Rh-Rh contact between fcc (111) faces with interfacial S at 12.4 at/nm², layers from bottom to top, close-packed rows in parallel, the two leads related by a twin
functional: GGA-PBEsol
remark: the same calculation in r2SCAN missed its lab check; an idealized interface; the parted faces rebuild; a lower structure may exist
separation energy per unit area at the weakest plane: 1.01 J/m2

Sigma 25 (430)[001] symmetric tilt CSL boundary in W (BCC)
functional: GGA-PBEsol
remark: not checked against measurements
work of separation: 5.63 J/m2

the Σ9 (552)/(-1-12)[1-10] asymmetric tilt grain boundary in fcc Cu
functional: GGA-PBEsol
remark: not checked against measurements; may depend on the cell's size
work of separation: 2.92 J/m2

Ir-Ir contact between fcc (111) faces with interfacial Si at 12.1 at/nm², layers from bottom to top, close-packed rows in parallel, the two leads related by a twin
functional: r²SCAN
remark: this method missed its lab check; an idealized interface
separation energy per unit area at the weakest plane: 3.71 J/m2

Σ83 coincidence site lattice (119)[1-10] symmetric tilt boundary in fcc Al
functional: GGA-PBEsol
remark: not checked against measurements
work of separation: 1.79 J/m2

hcp Ru(0001) / 7 F atoms nm⁻² / hcp Ru(0001), stack given from the bottom upwards, close-packed rows aligned
functional: GGA-PBEsol
remark: the same calculation in r2SCAN missed its lab check; an idealized interface
separation energy per unit area at the weakest plane: 2.96 J/m2

(20-21)[1-210] symmetric tilt grain boundary in AlB2-type TiB2
functional: GGA-PBEsol
remark: not checked against measurements; the cut leaves faces that lie above the crystal's plain ones
work of separation: 6.32 J/m2

Σ3 (110) twist grain boundary in bcc Nb
functional: r²SCAN
remark: not checked against measurements
work of separation: 4.19 J/m2

CsCl-type RuAl Σ19 (116)[1-10] symmetric tilt grain boundary
functional: RPBE
remark: not checked against measurements; may not be converged
work of separation: 3.27 J/m2

symmetric Σ9 [1-10] tilt grain boundary with (114) boundary plane in fcc Au
functional: r²SCAN
remark: not checked against measurements; a lower structure may exist; the work of separation may be too high; may not be converged; may depend on the cell's size
work of separation: 1.83 J/m2

the CsCl-type RhAl(110) / 8 N atoms per nm² / CsCl-type RhAl(110) junction, listed from the bottom up, close-packed rows parallel
functional: GGA-PBEsol
remark: the same calculation in r2SCAN missed its lab check; an idealized interface
separation energy per unit area at the weakest plane: 2.83 J/m2

Σ19 (331)[1-10] symmetric tilt grain boundary in rock-salt TiC
functional: GGA-PBEsol
remark: not checked against measurements
work of separation: 5.56 J/m2

the Pd3Si-terminated Fe2P-type Pd2Si(0001) / 7.4 Cl atoms per nm² / Pd3Si2-terminated Fe2P-type Pd2Si(0001) junction, listed from the bottom up, close-packed rows parallel, the two leads aligned
functional: GGA-PBEsol
remark: the same calculation in r2SCAN missed its lab check; an idealized interface; the parted faces rebuild
separation energy per unit area at the weakest plane: 0.62 J/m2

the (-101) twin boundary in monoclinic HfO2
functional: HSE
remark: not checked against measurements
work of separation: 2.24 J/m2

(112) twin interface in beta-Ga2O3
functional: r²SCAN
remark: not checked against measurements
work of separation: 1.70 J/m2

Σ11 (332)[1-10] symmetric tilt grain boundary in CsCl-type NiAl
functional: r²SCAN
remark: not checked against measurements
work of separation: 3.31 J/m2

Σ77 (8-23)[11-2] symmetric tilt grain boundary in CsCl-type IrAl
functional: GGA-PBEsol
remark: not checked against measurements
work of separation: 3.66 J/m2

(21-34) twin boundary of TaN in its WC-type structure
functional: GGA-PBEsol
remark: not checked against measurements; a lower structure may exist; the cut leaves faces that lie above the crystal's plain ones
work of separation: 4.27 J/m2

the (30-32) twin boundary in WC-type WC
functional: GGA-PBEsol
remark: not checked against measurements
work of separation: 4.84 J/m2

(31-44) twin boundary in hcp Re
functional: GGA-PBEsol
remark: not checked against measurements; may depend on the cell's size
work of separation: 5.99 J/m2

bcc-Mo(110)/O/bcc-Mo(110) with an interfacial O areal density of 7.1 nm⁻², stack given from the bottom upwards, close-packed rows aligned
functional: GGA-PBEsol
remark: the same calculation in r2SCAN missed its lab check; an idealized interface; a lower structure may exist
separation energy per unit area at the weakest plane: 3.41 J/m2

Σ75 (7-51)[11-2] symmetric tilt grain boundary in rock-salt MgO
functional: GGA-PBEsol
remark: not checked against measurements
work of separation: 1.81 J/m2

Σ7 (21-30)[0001] symmetric tilt grain boundary in hcp Hf
functional: RPBE
remark: not checked against measurements; the work of separation may be too high; may not be converged; may depend on the cell's size
work of separation: 2.94 J/m2

the Al-terminated θ-CuAl2(110) / 8.2 Si atoms per nm² / Al2-terminated θ-CuAl2(110) junction, listed from the bottom up, close-packed rows parallel
functional: RPBE
remark: the same calculation in r2SCAN missed its lab check; an idealized interface; the parted faces rebuild
separation energy per unit area at the weakest plane: 1.33 J/m2